compound & symmetry & system & theory & remark & γ_surf [J/m^2] \\
\hline
(100) KCaAs surface & No. 129 & 12.7 Å thick film & DFT (r2SCAN) & - & 0.54 \\
(10-10) Hf2Ni4ZnAl surface & No. 164 & 10.5 Å thick film & hybrid DFT (HSE06) & doubtful: it includes the strain energy of another functional's geometry & 2.44 \\